DFT results

- Na₂SO₄-III, neutral V_Na (6-fold site), 28-atom host supercell: r2SCAN meta-GGA M_tot per cell 1 μ_B, maximum local spin moment 0.128 μ_B
- InAl₂Sb₃(112̄0) (P3m1, #156), t_film = 6.7 Å: HSE06@PBE calculated E_g^dir 0.946 eV
- GaAlO3 (Cm): DFT (PBE) cell volume per atom 10.4 Å3/atom
- ZnSiN₂(112̄0) (R3m, #160), t_film = 6.1 Å: HSE06@PBE calculated E_g^dir 2.856 eV
- Cs₄CdAsP(112̄0) (R3m, #160), t_film = 9.3 Å: r2SCAN meta-GGA surface energy σ 0.24 J/m²
- zinc-blende SiGe (F-43m), (110) surface, 9.8 Å film, hydrogen-capped: AM05 (remark: doubtful: it includes the strain energy of another functional's geometry) surface energy γ relative to the bulk crystal and gas-phase H₂ 0.223 J/m²
- rock salt SnSb(110) (Fm3̄m, #225), t_film = 8.6 Å: DFT (PBE) calculated energy gap 0.00 eV; vs observed: bulk SnSb (phase not stated): band gap 0 eV (a metal, no gap)
- calcite-type SrCO₃, Mg_Sr, substituted fraction x = 1/8: r2SCAN meta-GGA lattice parameter a 5.099 angstrom, unit-cell parameter c 18.07 angstrom, mean distance between the dopant and its 6 nearest neighbours 2.157 angstrom, relative change in volume per atom -6.238 %
- ordered CdSn₀.₅Ge₀.₅O₃ (R3, #146), neutral Cuᵢ, 40-atom supercell, referenced to the pure elements: DFT (PBE) formation enthalpy 2.18 eV
- α-WSi₂, neutral Nᵢ, Si-rich case, periodic cell with 27 atoms: rSCAN (remark: doubtful: it includes the strain energy of another functional's geometry) formation enthalpy 3.07 eV
- Nb2CN (Pmm2), neutral C-on-N antisite, 32-atom cell, from the pure elements: AM05 (remark: doubtful: it includes the strain energy of another functional's geometry) formation enthalpy 2.69 eV
- NaLiNb2O6 (R3), N substituting for O (4-fold site), 1 in 24: r²SCAN+D3(BJ) calculated max. energy gap near E_F 1.473 eV, calculated HOMO-LUMO gap 1.013 eV
- WGeSi (I4mm, #107): DFT (PBE) lattice parameter a 3.286 angstrom, unit-cell parameter c 8.081 angstrom
- ilmenite-type ZnGeO₃ (R3̄, #148), Ga_Ge, 25% Ga substitution: RPBE M_tot per cell 1 μ_B, maximum local spin moment 0.087 μ_B
- ordered Ge₀.₅Si₀.₅O₂(110) (C222₁, #20), t_film = 10.2 Å: DFT (PBE) nearest-neighbor distance averaged over all atoms 1.668 angstrom, vertical distance between the film's topmost and bottommost nuclei 6.890 angstrom, minimum interatomic distance 1.631 angstrom
- ordered Sc₀.₇₅In₀.₂₅N (C2/m, #12): DFT (PBEsol) conduction-band effective mass 0.36 mₑ